## Rh (metallic rhodium) (Fm-3m), randomly distributed substitutional Zr on Rh sites, 2.9 per 100 lattice sites
GGA-PBEsol results
typical dNN(Zr–Zr): 4.19 Å
typical nearest-neighbor distance from Zr to Rh: 2.67 Å
typical dNN(Rh–Rh): 2.65 Å